According to r²SCAN+rVV10, polar orthorhombic (Pca21) ZrO2 with Y on 6.25% of the cation sites and compensating vacancies on 1.56% of the O sites ((111) film, +2% biaxial strain, one Zr30Y2O63 SQS, lowest-barrier unconstrained switching path found, 32 f.u.) has a V_TS per cation of 34.86 Å3 and a theoretical E_gap (at the transition state) of 3.97 eV. According to r²SCAN+rVV10, tetragonal (P42/nmc) Hf0.5Zr0.5O2 with V on 12.5% of the cation sites and compensating vacancies on 3.12% of the cation sites (stress-free, one quasi-random Zr14Hf13V4O64 cell) (remark: the tetragonal cell is distorted, and is tetragonal only on average) has a V/N_cation of 33.45 Å3. According to r²SCAN+rVV10, Be-doped wurtzite Al0.75Sc0.25N with 18.8% cation substitution and compensating N vacancies on 6.25% of N sites (relaxed lattice parameters and positions (zero stress), one Al27Sc12Be9N45 SQS, no configurational averaging) has a V/N_cation of 21.86 Å3, a c/a ratio of 1.481 and an average internal parameter u of 0.4136. At the r²SCAN+rVV10 level, Al,Sc-codoped polar orthorhombic (Pca2_1) Hf0.5Zr0.5O2 with Al on 6.25% and Sc on 6.25% of the cation sites and compensating vacancies on 3.12% of the O sites (fully relaxed, one Hf14Zr14Al2Sc2O62 SQS, lowest unconstrained polarization switching pathway found for 32 f.u.) (remark: a more distorted form of the stress-free polar phase is lower) shows a V_TS per cation of 33.18 Å3 and a theoretical E_gap (at the transition state) of 3.93 eV.